Computed values

When tetragonal Al3Ni4W in I4/mmm is calculated with PET-OMat-S (machine-learned potential), the bulk elastic modulus is 174 GPa.

When tetragonal Ru4W in I4/m is calculated with HSE06, the bulk elastic modulus is 346 GPa.

When orthorhombic FeMoV6 in Cmmm is calculated with MACE-MPA-0 (machine-learned potential), the bulk elastic modulus is 217 GPa.

When tetragonal CrCa2O3I in P4/nmm is calculated with r2SCAN+rVV10, the bulk elastic modulus is 56 GPa.

When monoclinic Ti2FeSi2 in C2/m is calculated with PET-OMat-S (machine-learned potential), the bulk elastic modulus is 161 GPa.

When NaCrSe2 in P-3m1 is calculated with LDA, the bulk elastic modulus is 59 GPa.

When rhombohedral Al3Cu3Co in R3m is calculated with EAM (force field) (remark: doubtful: it relaxed to a cell whose proportions differ from the given one's by over 8%), the bulk elastic modulus is 90 GPa.

We ran SevenNet-0 (machine-learned potential) on hexagonal Sc2MgGeO6 in P-6m2 and found that its bulk elastic modulus is 154 GPa.

We ran MACE-MPA-0 (machine-learned potential) on NbNi6Ge6 in P6/mmm and found that its bulk elastic modulus is 156 GPa.

We ran PBEsol on tetragonal Li5PS in P4/mmm and found that its bulk elastic modulus is 44 GPa.

We ran PET-OMat-S (machine-learned potential) on orthorhombic La5P4S in Immm and found that its bulk elastic modulus is 72 GPa.

When rhombohedral Hf5C4N in R-3m is calculated with PET-OMat-S (machine-learned potential), the bulk elastic modulus is 237 GPa.

When orthorhombic Ni3Pd3Pt2 in Pmmm (keeping the Fe2Pd3Ni3 lattice) is calculated with r2SCAN (remark: doubtful), the bulk elastic modulus is 291 GPa.

When Li2Sc2SiS6 in Cc is calculated with r2SCAN, the bulk elastic modulus is 32 GPa.

When orthorhombic Ru8Ir4AlTaTi2 in Fmm2 is calculated with MACE-MPA-0 (machine-learned potential), the bulk elastic modulus is 270 GPa.

We ran PBEsol+D3 on trigonal SnMgCl6 in P312 and found that its bulk elastic modulus is 43 GPa.